Calculated properties

Compound; Symmetry; Case; Theory; n at 589 nm (HSE06, for ħω < direct E_g); Δn at 589 nm (HSE06 bands, for hν < direct E_g)
USb2O6; C2/m; wavelength: 589; HSE06 with independent particles, at 589 nm; 2.23; 0.124